Y6WO12 (R-3), uniaxially strained by +1% along [0001]; HSE12s; theoretical smallest direct gap: 4.887 eV
RbLi2BrCl2 (Immm); DFT-HSE06; theoretical smallest direct gap: 6.124 eV
zinc aluminate spinel (Fd-3m), uniaxially strained by +1% along [110]; WC; theoretical smallest direct gap: 3.910 eV
ordered ZrS0.2Se1.8 (P3m1); HSEsol; theoretical smallest direct gap: 1.605 eV
PbHfSe3 (Amm2); DFT-PBEsol (remark: doubtful: the gap is so narrow that the bands may be crossed or inverted); theoretical smallest direct gap: 1.038 eV
BaSr2CaSb2O (I4mm); DFT-HSE06; theoretical smallest direct gap: 1.529 eV
Rb2TeCl4Br2 (I4/mmm), +1.6% uniaxial strain along [110], other dimensions held; DFT-HSE06; theoretical smallest direct gap: 3.342 eV; hole mass (harmonic mean over directions): 1.412 m_e
Rb2Au6SnSi (R3m); DFT-HSE06 (remark: doubtful: the gap is so narrow that the bands may be crossed or inverted); theoretical smallest direct gap: 0.195 eV
Ag2Zn2AlGaSe6 (P1), uniaxially strained by -1.5% along [010]; HISS; theoretical smallest direct gap: 1.782 eV; hole mass (harmonic mean over directions): 0.797 m_e
lithium pertechnetate (LiTcO4) (Cmcm); r2SCANh; theoretical smallest direct gap: 4.500 eV; median energy of the optical transitions: 7.917 eV
LaAgO2 (P63/mmc); DFT-r2SCAN; theoretical smallest direct gap: 3.389 eV
CO2 (P42/mnm); rVV10; theoretical smallest direct gap: 6.697 eV